Within PBEsol, on the structure from HSE06, NaLi2Cu3Te3 in Imm2 is found to have a PBEsol high-frequency dielectric constant of 11.33.
calcium peroxide in I4/mmm was studied in PBEsol, on the structure from HSE06, where its PBEsol high-frequency dielectric constant equals 3.41.
KNi2S3 in P-3m1 was studied in PBEsol, on the structure from r²SCAN, where its PBEsol high-frequency dielectric constant equals 13.61.
RbHgScSe3 in Cmcm was studied in PBEsol, on the structure from r²SCAN+rVV10, where its PBEsol high-frequency dielectric constant equals 7.45.
Sr2SnSe3 in Imm2 was studied in PBEsol, on the structure from r²SCAN+rVV10, where its PBEsol high-frequency dielectric constant equals 8.